First-principles data

## 4H-SiC [P63mc]
r²SCAN results
cell length a: 3.078 Å
unit-cell edge length c: 10.08 Å
experiment: a = 3.073, c = 10.05 Å (4H)

## tetragonal P2SrZn2 [I4/mmm]
TM results
remark: doubtful: the gap is so narrow that the bands may be inverted
average electron effective mass: 0.28 m0

## anti-NiAs-type niobium nitride
r²SCAN+rVV10 results
density of states within about 0.4 eV of the Fermi energy: 0.186 states/eV per atom

## tetragonal DyNi2P2 [I4/mmm]
OFR2 results
volume per atom: 13.9 Å^3/atom